First-principles data

Sn at the Σ7 (21-30)[0001] symmetric tilt grain boundary in hcp Ru, substituting for Ru 0.8 Å from the boundary plane, one solute atom per 0.61 nm²; DFT-r2SCAN (remark: this method missed its lab check); segregation energy from a substitutional site in bulk Ru (negative if bound) -0.70 eV